Calculated properties

compound & symmetry & system & theory & remark & result \\
\hline
SiH$_{2}$I$_{2}$ adsorbed on the Si-terminated TaSi$_{2}$(10-12) surface & - & - & optB88-vdW//rev-vdW-DF2 & the same calculation in rev-vdW-DF2 missed its lab check; some starts fell apart, so it may be short-lived & adsorption energy (negative values indicate binding) -1.14 eV; ΔE$_{f}$ (vs. HI(g), SiH$_{4}$(g), H$_{2}$(g)) -2.51 eV \\
Aurivillius-phase strontium bismuth tantalate & Cmc2$_{1}$, no. 36 & point defect Hf$_{Bi}$ & HSE06 + a hydrogenic model with r2SCAN's band mass & spin-orbit coupling matters here, and is left out; less sure for a partly filled d or f shell; the host's gap is unsure; this method missed its lab check & (1+/0) donor level above the valence band 3.79 eV; (1+/0) donor level below the conduction band 0.00 eV \\
otherwise adsorbate-free Si$_{0.25}$Ge$_{0.75}$(001) 2×1 surface, epitaxially strained to Si (−3.0%) & - & reaction H* + H* → H2(g) (recombinative desorption) at the two atoms of one dimer (Si-H and Si-H), 2.36 nm² cell & r2SCAN+rVV10 & not checked against measurements; one random arrangement of the alloy & reaction energy to the separated products 2.00 eV; reaction energy, final state = products on the surface before desorption 1.94 eV; E$_{des}$ of the gaseous product 0.06 eV \\
4H-SiC & P63mc & N on C's site next to a vacancy of C, 4H polytype, charge 0, spin 1/2, on the hexagonal site of C and the quasi-cubic site of C, about Cs symmetry & HSE06 & - & total net spin on carbon atoms 0.35 electrons; total net spin on nitrogen atoms -0.01 electrons; total net spin on silicon atoms 0.65 electrons \\
amorphous InGaZnO$_{4}$ with 6.9 OH groups/nm² & - & surface Ga atom (bonded to 3 O, and to Cl of the adsorbate; 1.3 Å below the adsorbate-free surface's top heavy atom) beside reacted Si2Cl6 (split into Cl5Si2 (on O) and Cl (on Ga)), coverage 0.86 per nm² & PBEsol ΔSCF on r2SCAN+rVV10 geometries & its lab check passed, but had no case like this; one small patch, and a learned potential made the glass; the surface is metastable, as it has a lower form; its calibration, in a metal, may not carry over; other products may be lower & binding energy E$_{b}$ of the gallium 2p3/2 level with respect to the vacuum level of the surface without adsorbates (calibrated to one measured line) 1122.21 eV \\
β-Si$_{3}$N$_{4}$(0001) with 6.0 OH/nm² and 6.0 NH/nm² & - & reaction O-[C3H9Si]* + Hf(NMe2)4 → O-Hf(NMe2)3* + [C3H9Si]NMe2 (Hf(NMe2)4 = tetrakis(dimethylamido)hafnium) at a full inhibitor layer of (dimethylamino)trimethylsilane (bound by SiMe3(NMe2) + H* → SiC3H9* + C2H7N; 2.0 per nm²), less one molecule per cell,, 1.50 nm² cell, gas at 10 Pa & transition-state theory on r2SCAN+rVV10 & not checked against measurements; an unconfirmed saddle; the separated products may be too high; the slab has a lower form; with estimated vibrations & log₁₀ of the net reaction rate per surface site (s⁻¹) at 150 °C, side reactions ignored -18.0; log₁₀ of the net reaction rate per surface site (s⁻¹) at 250 °C, side reactions ignored -14.9; log₁₀ of the net reaction rate per surface site (s⁻¹) at 350 °C, side reactions ignored -13.0 \\
Ag adatom on free-standing O-doped 1H-MoSe$_{2}$ monolayer (one upper-face Se replaced by O) & - & at the transition state for passing through & r2SCAN+rVV10 & - & z (mid-plane of the sheet = 0) -0.24 angstrom; Q$_{B}$(Ag) 0.07 e; μ_Ag (Hirshfeld) 0.03 μB; net spin magnetization 1 μB; shortest Ag-Se distance 2.44 angstrom; shortest Ag-Mo distance 2.53 angstrom \\
bare W(110) surface & - & O atom (in CO; bonded to C) of reacted tricarbonyl(2,3-dimethylbutadiene)ruthenium (split into C8H10O2Ru (on W) and CO (on W)), coverage 0.88 per nm² & r2SCAN ΔSCF on r2SCAN+rVV10 geometries & not checked against measurements; other products may be lower & O 1s XPS chemical shift with respect to O bound to C in gas-phase Ru(DMBD)(CO)$_{3}$, aligned to the vacuum level by adding the adsorbate-free surface's work function -3.20 eV; initial-state part of the O 1s shift (relative to O bonded to C in gaseous Ru(dmbd)(CO)3, after adding the adsorbate-free surface's work function) -0.10 eV; final-state (screening) part of the O 1s shift (relative to O bonded to C in gaseous Ru(dmbd)(CO)3, after adding the adsorbate-free surface's work function) -3.10 eV \\
gaseous AlH2(nPr) & - & name: dihydrido(propyl)aluminium & CCSD(T)//ωB97X-D3(BJ) & - & ionization energy without geometry relaxation 9.84 eV; adiabatic ionisation potential (AIP) 8.80 eV \\
PdIn & Pm-3m, no. 221 & r2SCAN structure & LAK + Boltzmann transport with a constant mean free path & the same calculation in r2SCAN missed its lab check & 295 K ordinary Hall coeff. (low field, − for electrons, + for holes) 0.682 ×10⁻¹⁰ m³/C \\
zinc-blende AlAs & F-43m & Sn on Al's site, in the growth that favours it most, with chemical potentials relative to the elements of -0.14 eV for Sn and -1.24 eV for Al & r2SCAN with HSE06 band edges & not checked against measurements & defect formation energy at the valence band maximum (q = +1) -0.89 eV; defect formation energy at the valence band maximum (q = -1) 3.39 eV; formation energy for E$_{F}$ in the middle of the band gap 0.16 eV \\
Cd-doped m-Hf$_{0.5}$Zr$_{0.5}$O$_{2}$ (P21/c), 9.38 cat% Cd, with 4.69% compensating O vacancies & - & stress-free, one quasi-random Zr15Hf14Cd3O61 cell & r2SCAN+rVV10 & - & orientationally averaged static dielectric constant, clamped cell 18.7; minimum principal value of the static relative permittivity tensor at fixed strain 16.4; intermediate principal static dielectric constant at constant strain 19.2; maximum principal static dielectric constant, strain-clamped 20.4 \\
two-atom system of uncharged Ge and Ba in free space & - & lowest electronic state found & scalar-relativistic r2SCAN & - & energy separation of the two lowest-lying electronic configurations found at an internuclear distance of 0.3 Å 0.19 eV; energy separation of the two lowest-lying electronic configurations found at an internuclear distance of 0.4 Å 0.96 eV; energy separation of the two lowest-lying electronic configurations found at an internuclear distance of 0.45 Å 0.69 eV; energy separation of the two lowest-lying electronic configurations found at an internuclear distance of 0.5 Å 0.53 eV; energy separation of the two lowest-lying electronic configurations found at an internuclear distance of 0.6 Å 0.59 eV; energy separation of the two lowest-lying electronic configurations found at an internuclear distance of 0.8 Å 0.73 eV \\
carbon & Fd-3m, no. 227 & point defect Al$_{i}$, in the lowest form on its migration path & HSE06 & the same calculation in r2SCAN missed its lab check & trace of the relaxation volume tensor for q = +3, E$_{F}$ at the VBM 14.1 Å3; relaxation volume (charge state +3, electron reservoir at the CBM) 16.7 Å3 \\
added Ir atom in a-Ni$_{55}$W$_{45}$ & - & relaxed from the largest voids, mean over sites & RPBE on r2SCAN geometries & the same calculation in r2SCAN missed its lab check; a learned potential made the glass; single hops understate the barrier to diffusion & lowest single-hop migration barrier 2.00 eV \\
dissociation of adsorbed CH$_{3}$C(CH$_{2}$)CH$_{3}$ into adsorbed CH$_{3}$C(CH$_{2}$)CH$_{2}$ and H on Mo(321) & - & - & r2SCAN+rVV10//rev-vdW-DF2 & the same calculation in rev-vdW-DF2 missed its lab check & barrier height from the adsorbed reactant to the transition state 0.27 eV; E$_{TS}$ − E(gas-phase reactant) -1.68 eV \\